Calculated properties

crystal & method & valence band offset of the film with respect to the substrate [eV] & conduction band offset of the film with respect to the substrate [eV] \\
\hline
tetragonal SrS$_2$ (112)/rhombohedral NiCl$_2$ (0001) heterointerface & r2SCAN+rVV10 with HSE06 band edges & 2.74 & 0.89 \\